According to DFT-r2SCAN, Tb$_{2}$GeH$_{3}$ (Cmcm, no. 63) has an electrical resistivity of a square nanowire 8 nm wide at 300 K (r2SCAN) of 29.2 μΩ-cm. At the DFT-r2SCAN level, Hf$_{3}$Be$_{4}$C$_{5}$ (R$\bar{3}$m, no. 166) shows an electrical resistivity of a square nanowire 8 nm wide at 300 K (r2SCAN) of 51.6 μΩ-cm. At the DFT-r2SCAN level, PrCu2Ga3 (P6/mmm) shows an electrical resistivity of a square nanowire 8 nm wide at 300 K (r2SCAN) of 33.3 μΩ-cm. At the DFT-r2SCAN level, CaYMgSi$_{2}$ (Pnma, no. 62) shows an electrical resistivity of a square nanowire 8 nm wide at 300 K (r2SCAN) of 63.0 μΩ-cm. At the DFT-r2SCAN level, LiNiGe (P4/nmm, no. 129) shows an electrical resistivity of a square nanowire 8 nm wide at 300 K (r2SCAN) of 22.2 μΩ-cm. According to DFT-r2SCAN, Ta$_{2}$Nb$_{2}$V$_{7}$Ge (P$\bar{3}$m1, no. 164) has an electrical resistivity of a square nanowire 8 nm wide at 300 K (r2SCAN) of 119.2 μΩ-cm. At the DFT-r2SCAN level, ScTi2VB8 (Fmmm) shows an electrical resistivity of a square nanowire 8 nm wide at 300 K (r2SCAN) of 33.4 μΩ-cm. At the DFT-r2SCAN level, Hf$_{2}$B$_{2}$C (R$\bar{3}$m, no. 166) shows an electrical resistivity of a square nanowire 8 nm wide at 300 K (r2SCAN) of 31.1 μΩ-cm.